Simulation summary

[GGA-PBEsol] Zr₂AgZn₆ (space group P6/mmm): mean density of states in a window of roughly ±0.2 eV centred on E_F = 0.474 states/eV per atom, shear modulus (VRH average) = 52.07 GPa, VRH Young's modulus = 134.6 GPa, stiffness matrix element C11 = 194.8 GPa, stiffness matrix element C12 = 73.34 GPa, stiffness matrix element C13 = 73.90 GPa
[r²SCAN] LaGa6 (space group P4/mmm): mean density of states in a window of roughly ±0.2 eV centred on E_F = 0.187 states/eV per atom
[SCAN+rVV10] MoCr7 (space group I4/mmm), -2% biaxial strain in the (001) plane: mean density of states in a window of roughly ±0.2 eV centred on E_F = 0.611 states/eV per atom, strain energy = 18.34 meV/atom, average in-plane stress (σ_xx + σ_yy)/2 (tensile > 0) = -12.79 GPa
[SG4] BaPtInSn₂ (space group Imm2), +1.6% biaxial strain in (001), no Poisson relaxation: mean density of states in a window of roughly ±0.2 eV centred on E_F = 0.414 states/eV per atom, strain energy = 5.569 meV/atom, average in-plane stress (σ_xx + σ_yy)/2 (tensile > 0) = 2.156 GPa
[HSE] PdAuIn₂ (space group Fm3̄m), constrained to the PdNiIn₂ lattice: mean density of states in a window of roughly ±0.2 eV centred on E_F = 0.180 states/eV per atom, mean carrier speed at the Fermi energy = 15.62 10⁵ m/s
[rev-vdW-DF2] V₄FeMo₃ (space group Fmmm): mean density of states in a window of roughly ±0.2 eV centred on E_F = 0.789 states/eV per atom
[GGA-PBEsol] LaNi2P2 (space group I4/mmm), at 7.5 GPa: mean density of states in a window of roughly ±0.2 eV centred on E_F = 0.354 states/eV per atom, Drude ħω_p (rms average over x, y and z) = 4.137 eV, Drude ħω_p (ab-plane component) = 3.914 eV, unscreened plasma frequency along c = 4.551 eV, ρ_0λ averaged over transport directions = 14.66 10⁻¹⁶ Ω m², basal-plane ρλ = 16.38 10⁻¹⁶ Ω m²
[LAK] Ta2VN3 (space group Amm2): mean density of states in a window of roughly ±0.2 eV centred on E_F = 0.056 states/eV per atom
[rSCAN] NbRuCu4 (space group F-43m): mean density of states in a window of roughly ±0.2 eV centred on E_F = 0.567 states/eV per atom
[HSE] Hf2Zn2Sn (space group Cmmm): mean density of states in a window of roughly ±0.2 eV centred on E_F = 0.412 states/eV per atom
[vdW-DF2] TiMo₂S₅Se (space group P3m1): mean density of states in a window of roughly ±0.2 eV centred on E_F = 0.305 states/eV per atom
[GGA-PBEsol] Ca₂Ga₃ (space group Immm): mean density of states in a window of roughly ±0.2 eV centred on E_F = 0.573 states/eV per atom, shear modulus (VRH average) = 28.20 GPa, VRH Young's modulus = 70.66 GPa, Drude ħω_p (rms average over x, y and z) = 5.232 eV, ρ_0λ averaged over transport directions = 13.72 10⁻¹⁶ Ω m², ν (Hill average) = 0.253